Simulation summary

Task: estimate the DFT (r2SCAN) result for LaCuIn in P-62m.
Answer: (ρλ)_max (worst transport axis) 38.1 ×10⁻¹⁶ Ω m²

Task: estimate the DFT (r2SCAN) result for hexagonal Y-Pt-Cu compound Y2Pt3Cu in P63/mmc.
Answer: (ρλ)_max (worst transport axis) 30.8 ×10⁻¹⁶ Ω m²

Q: What does DFT (r2SCAN) give for orthorhombic Pd-Au-Zn compound PdAu2Zn4 in Cmmm?
A: The (ρλ)_max (worst transport axis) is 12.2 ×10⁻¹⁶ Ω m².

Task: estimate the DFT (r2SCAN) result for tetragonal La-Cu compound LaCu2 in I41/amd.
Answer: (ρλ)_max (worst transport axis) 16.1 ×10⁻¹⁶ Ω m²

Q: What does DFT (r2SCAN) give for monoclinic Ca-Cu-Zn compound CaCuZn in C2/m?
A: The (ρλ)_max (worst transport axis) is 18.2 ×10⁻¹⁶ Ω m².

Task: estimate the DFT (r2SCAN) result for monoclinic SnCu3Se3S in Cm.
Answer: (ρλ)_max (worst transport axis) 23.8 ×10⁻¹⁶ Ω m²

Task: estimate the DFT (r2SCAN) result for hexagonal yttrium tin sulfide (Y5Sn3S) in P63/mcm.
Answer: (ρλ)_max (worst transport axis) 61.4 ×10⁻¹⁶ Ω m²

Q: What does DFT (r2SCAN) give for orthorhombic Nb-W-Sn compound Nb12WSn3 in Pmmm?
A: The (ρλ)_max (worst transport axis) is 18.9 ×10⁻¹⁶ Ω m².

Task: estimate the DFT (r2SCAN) result for hexagonal Hf-Cr-Al compound Hf2CrAl3 in P63/mmc.
Answer: (ρλ)_max (worst transport axis) 26.7 ×10⁻¹⁶ Ω m² and current spin polarization 8 %

Q: What does DFT (r2SCAN) give for monoclinic NiLa2SiN in P21/m?
A: The (ρλ)_max (worst transport axis) is 87.8 ×10⁻¹⁶ Ω m².

Task: estimate the DFT (r2SCAN) result for tetragonal Ca-Rh-Pd-Sn compound CaRhPdSn2 in P4/nmm.
Answer: (ρλ)_max (worst transport axis) 34.3 ×10⁻¹⁶ Ω m²

Task: estimate the DFT (r2SCAN) result for monoclinic Sr-Ca-Ag compound Sr3Ca2Ag4 in C2/m.
Answer: (ρλ)_max (worst transport axis) 30.1 ×10⁻¹⁶ Ω m²

Q: What does DFT (r2SCAN) give for Sc5Ni4Zn in P4/mmm?
A: The (ρλ)_max (worst transport axis) is 9.65 ×10⁻¹⁶ Ω m².

Task: estimate the DFT (r2SCAN) result for Au6ZnGa2 in C2/m.
Answer: (ρλ)_max (worst transport axis) 18.4 ×10⁻¹⁶ Ω m²

Task: estimate the DFT (r2SCAN) result for monoclinic Pd-Au-Sn compound Pd4AuSn in C2/m.
Answer: (ρλ)_max (worst transport axis) 13.7 ×10⁻¹⁶ Ω m²

Task: estimate the DFT (r2SCAN) result for tetragonal V-Zn compound VZn in P4/mmm.
Answer: (ρλ)_max (worst transport axis) 15.2 ×10⁻¹⁶ Ω m²